Simulation summary

Q: What does rev-vdW-DF2 give for atomic Ir adsorbed on Si-terminated IrSi(011) (axes b < a < c) precovered with 16.5 Si per nm² (slab area 1.57 × 10⁻¹⁴ cm² per cell) (remark: the surface itself rearranges)?
A: The closest Ir(ads)–Si(surf) contact is 2.27 Å.